Q: What does r2SCAN give for Ga3MgSc [Cmcm]?
A: The wavelength of the reflectance dip is 530 nm and the R_min at the reflectivity dip is 58 %.

Task: estimate the r2SCAN result for Ga3RuY3Si2 [P-62m].
Answer: avg. Bader charge (Y) 1.61 e, avg. Bader charge (Ru) -1.28 e, avg. Bader charge (Ga) -0.14 e and avg. Bader charge (Si) -1.56 e